* polar o-HfO2 co-doped on the cation sublattice with Ca (6.25%) and W (6.25%), 0 GPa, Hf28Ca2W2O64 quasirandom supercell, single configuration: r²SCAN+rVV10 effective coordination number around O 3.3, average bond length lav of O 2.115 Å
* vacancy-compensated Ba-doped Pca2₁ Hf0.5Zr0.5O2, Ba on 3.12% of cation sites and vacancies on 1.56% of O sites, lattice-matched to the polar phase's (111) plane under +2% biaxial strain, own minimum-energy orientation, cation disorder from a single Zr16Hf15BaO63 SQS: r²SCAN+rVV10 effective coordination number around O 3.3, average bond length lav of O 2.145 Å